First-principles data

crystal, space group, system, theory, lowest direct exciton binding energy [eV], n(589 nm) with excitonic effects
tetragonal CdB2O4, No. 87, uniaxial [001] strain of -1.2%, G0W0+BSE, 0.729, 1.784